Computed values

W4S3O5, freestanding sheet by DFT (PBEsol) (remark: doubtful) → EA 3.81 eV
MnCrSb2 in Pnnm by DFT (PBEsol) → density of electronic states g(E) within roughly 0.4 eV on either side of the Fermi level 0.634 states/eV per atom, spin polarisation near the Fermi level -9.67 %, largest atomic spin magnetic moment 2.886 μ_B
SnCd4SiO8 in C2/m by SevenNet-0 (machine-learned potential) → enthalpy of formation -1.48 eV/atom
NaSbO2(001) surface in C2/c, thickness t = 4.4 Å by vdW-DF-cx → EA 2.21 eV
SnSiO4 in Cmmm, neutral Sn-on-Si antisite, 24-site supercell, all Δμ = 0 relative to the elemental phases by SevenNet-l3i5 (machine-learned potential) → defect formation energy 3.31 eV
PdPtGeSi in P21/m, substitutional Ga impurity at the Ge site, 1/8 substitution by r2SCAN+rVV10 → density of electronic states g(E) within roughly 0.4 eV on either side of the Fermi level 0.243 states/eV per atom
WTi(010) surface in Cmmm, thickness t = 4.5 Å by r2SCAN meta-GGA → electron work function 4.68 eV
theta-CuAl2(100) surface, thickness t = 5.9 Å by AM05 → density of electronic states g(E) within roughly 0.2 eV on either side of the Fermi level 0.406 states/eV per atom
Al2Mg(10-11) surface in P-3m1, thickness t = 10.1 Å by EAM (force field) → surface energy γ 0.69 J/m2
WSSe in R3m, freestanding sheet, 1L by DFT-LDA (remark: doubtful) → EA 3.49 eV
Zn3MgO4 in P-43m, neutral Mg vacancy, 32-site supercell, all Δμ = 0 relative to the elemental phases by PET-OMat-S (machine-learned potential) → defect formation energy 7.83 eV
diamond cubic Si by PBE0 → calculated band gap 2.00 eV [expt.: band gap 1.12 eV (cubic, 298 K)]
GaVSb(0001) surface in P3112, thickness t = 4.6 Å by PET-OMat-S (machine-learned potential) → surface energy γ 0.63 J/m2
Pt3Mg2O8(0001) surface in R-3m, thickness t = 4.8 Å by HSE06@PBE → calculated band gap 3.41 eV
orthorhombic tridymite (SiO2) in C2221, (110) surface plane, thickness t = 13.2 Å by DFT (PBE) → EA 4.93 eV [expt.: SiO2 (amorphous): electron affinity 0.9 eV (298 K)]
LaSi2TaO8 in I-4m2 by DFT (PBEsol) (remark: doubtful) → average electron effective mass 2.15 m₀
Sb3As4P in R3m by DFT (PBE) (remark: doubtful: it includes the strain energy of another functional's geometry) → enthalpy of formation 0.06 eV/atom
LiAg2Cl2Br in P3m1 by PET-OMat-S (machine-learned potential) → atomic volume 21.7 Å3/atom
Hf3Si2 in P4/mbm by DFT-LDA (remark: doubtful: it includes the strain energy of another functional's geometry) → enthalpy of formation -0.86 eV/atom
Li4CdP2 in R-3m, (11-20) surface, 10.9 Å film by PBE+D3(BJ) → ionisation energy 4.25 eV
CuO in P42/mmc by DFT (PBEsol) → density of electronic states g(E) within roughly 0.2 eV on either side of the Fermi level 0.552 states/eV per atom, average band velocity magnitude at EF 3.015 10⁵ m/s
ε-FeSi(001) surface in P213, thickness t = 8.8 Å by r2SCAN meta-GGA → magnetization M 0.77 μ_B/atom
chalcopyrite GaAgSe2(110) surface, thickness t = 8.4 Å by vdW-DF2 (remark: doubtful: it includes the strain energy of another functional's geometry) → surface energy γ 0.26 J/m2
hexagonal TaSi2(0001) surface, thickness t = 6.6 Å by DFT (PBEsol) → electron work function 4.28 eV [expt.: TaSi2 (P6222): work function 4.71 eV (298 K)]
Ga2B4GeP5 in Cm, pair in the close arrangement by DFT (PBEsol) (remark: doubtful) → pair binding energy (negative = bound) -0.372 eV
PtPdRu2Ni2Si3 in Amm2 by DFT (PBEsol) → density of electronic states g(E) within roughly 0.4 eV on either side of the Fermi level 0.587 states/eV per atom, mixing energy relative to PtPd3Ni2Si3 and PtRu3Ni2Si3 in the Amm2 structure 20.58 meV atom⁻¹
NiCo5Fe6 in Pmmm by r2SCAN meta-GGA → density of electronic states g(E) within roughly 0.4 eV on either side of the Fermi level 0.546 states/eV per atom, spin polarisation near the Fermi level -52.77 %, largest atomic spin magnetic moment 3.099 μ_B
CGeSi6 in P3m1 by DFT (PBEsol) → density of electronic states g(E) within roughly 0.4 eV on either side of the Fermi level 0.112 states/eV per atom
MnSe in R-3m, neutral H interstitial, 28-atom host supercell, Se-rich regime by PET-OMat-S (machine-learned potential) → defect formation energy 1.16 eV
Ga3AlO6 in R3 by PBE+D3 → atomic volume 9.7 Å3/atom
AlSb in F-43m, (110) surface, 6.6 Å film by r2SCAN+D3(BJ) → ionisation energy 5.12 eV [expt.: ionisation energy 5.22 eV (single crystal, (110) face, 2e+17 carriers per cm³, 300 K, p-type, photoemission threshold)]
In2Bi in P-6m2, (11-20) surface, 13.6 Å film by r2SCAN meta-GGA → electron work function 3.89 eV